First-principles data

crystal	system	method	remark	lg(k/s⁻¹) per bond from Eyring theory at 80 °C and c(etchant) = 1 mol/L	lg(k/s⁻¹) per bond from Eyring theory at 160 °C and c(etchant) = 1 mol/L
the aqueous cleavage of the Al-N bond of AlCl2(H2O)-NHAl(OH)2(H2O) (a cluster model of AlN) by acid hydrolysis with H3O⁺	3 further explicit waters, etchant at 1 mol/L, hydrolysis	ωB97M-V/C-PCM//B3LYP-D4	this method missed its lab check; the change with temperature is unreliable; the metal has fewer neighbors than in many solids, so may react far more easily than its film; the metal may hold too few waters; ωB97M-V's barriers on metals are below measured ones; forms with a further bridge, which can be much lower, were left out	9.7	9.1